DFT results

transition state for gas-phase oxidative addition of NH$_{3}$ to Pt(CH$_{2}$CHCH$_{2}$)$_{2}$ to give PtH(CH$_{2}$CHCH$_{2}$)$_{2}$(NH$_{2}$), singlet path | ωB97X-D3(BJ) | N-H distance (breaking bond): 1.79 Å | N-H Mayer bond order (breaking bond): 0.27 | Pt-N distance (forming bond): 2.02 Å | Pt-N Mayer bond order (forming bond): 0.79 | Pt-H distance (forming bond): 1.54 Å | Pt-H Mayer bond order (forming bond): 0.78
tetragonal (P42/nmc) HfO2 with Y on 12.5% of the cation sites and compensating vacancies on 3.12% of the O sites, with the dopants filling adjacent cation planes in turn, normal to the polar phase's a axis, stress-free, Hf28Y4O62 cell | DFT (r2SCAN) (remark: the same calculation in r2SCAN+rVV10 missed its lab check; the tetragonal cell is distorted, and is tetragonal only on average) | mean static permittivity (at fixed strain): 29.9 | lowest principal static permittivity (at fixed strain): 22.0 | middle principal static permittivity (at fixed strain): 29.8 | highest principal static permittivity (at fixed strain): 37.9
Te(OH)⁺ + O + 2e⁻ channel in electron ionization of gaseous TeO(OH) | r2SCAN-D4//ωB97X-D3(BJ) (remark: not checked against measurements) | thermochemical threshold energy at 0 K: 12.58 eV
ScBr⁻ + O dissociation channel of electron attachment to an isolated ScOBr molecule | r2SCAN-D4//ωB97X-D3(BJ) (remark: not checked against measurements) | thermochemical threshold energy at 0 K: 6.22 eV
reaction dmpd* → CH3C(CH2)CHC(CH2)CH2* + H* on Ru(10-15), dmpd: 2,4-dimethylpentadienyl | optB88-vdW//rev-vdW-DF2 (remark: the same calculation in rev-vdW-DF2 missed its lab check) | activation barrier from the adsorbed reactant: 0.84 eV
B1 magnesium oxide, Mg vacancy defect, charge -2, atom: Mg with 6 O at 1.98 to 2.12 Å, 4.2 Å from the defect | DFT (r2SCAN) | Bader charge of Mg (ground state): 1.66 e | change in the Bader charge of Mg (from the perfect crystal): -0.01 e
a single Ru adatom on Ta(110) with Zn in a quarter of its top layer | DFT-PBEsol (remark: not checked against measurements; the added element's arrangement is assumed) | hopping diffusion barrier in the easiest direction: 1.169 eV | barrier for exchange with a surface atom: 0.867 eV
substitutional Ge on one Si site 3.1 Å below the Si-terminated PtSi(011) surface, axes b < a < c | BEEF-vdW on rescaled rev-vdW-DF2 geometries (remark: the same calculation in rev-vdW-DF2 missed its lab check on pure metals) | substitution energy (Ge taken from solid Ge, Si returned to solid Si): 0.55 eV | segregation energy (from the like site 5.1 Å deep, negative if this site is favored): 0.09 eV
β-Ga$_{2}$O$_{3}$ (010), clean surface, ligand transfer O* + SiF4 → O-SiF3* + F*, which hands F to a top Ga atom (originally bonded to 3 O), 1.37 nm² cell | r2SCAN+rVV10 (remark: not checked against measurements; a higher saddle may lie on the way; the saddle covers only a later part of the step; the surface is metastable, as it has a lower form) | activation barrier (from the adsorbed state): 0.16 eV | transition-state energy (relative to the separated reactants): -1.97 eV
gas-phase reaction W(OtBu)6 → W(OH)(OtBu)5 + Me2C=CH2 | transition-state theory on r2SCAN-D4//ωB97M-V (remark: not checked against measurements) | log10 of the high-pressure rate constant in s⁻¹ (200 °C): -6.5 | log10 of the high-pressure rate constant in s⁻¹ (300 °C): -3.0 | log10 of the high-pressure rate constant in s⁻¹ (400 °C): -0.6
gaseous RhCp(NCMe), name: (acetonitrile)(cyclopentadienyl)rhodium | ωB97M-V without VV10//ωB97X-D3(BJ) | dipole moment: 6.72 D
α-quartz silica, O vacancy defect complexed with a substitutional Hf impurity at the Si site, net spin 0 μB at charge 0 and 1 μB at charge -1 | DD-r2SCAN (remark: the same atoms are lower as another defect; such values missed their lab check) | vertical emission energy if radiative (electron capture at charge 0): 0.71 eV | vertical photoionization energy (electron release from charge -1): 2.89 eV | vertical emission energy if radiative (hole capture at charge -1): 7.69 eV | vertical photoionization energy (hole release from charge 0): 9.87 eV